Calculated properties

Calculations on an O atom (neighbours Ga at 1.91 Å (which has 3 O), Zn at 1.95 Å (3 O), Zn at 1.97 Å (4 O), In at 2.35 Å (5 O); 2.85 Å from the defect) at an O vacancy (charge +1; the missing O was bonded to 1 In, 2 Ga and 1 Zn; nearest metals Ga at 1.9 Å, Ga at 2.1 Å, In at 2.3 Å, Zn at 2.5 Å and Ga at 2.9 Å) in low-density amorphous InGaZnO4 (4.75 g/cm³) with LAK on r2SCAN geometries (remark: a learned potential made the glass; this form is never the stable one in HSE06) yield a s contribution to the local spin moment in the PAW sphere of 0.010 electrons and a n_p↑ − n_p↓ within the atomic PAW sphere of 0.039 electrons.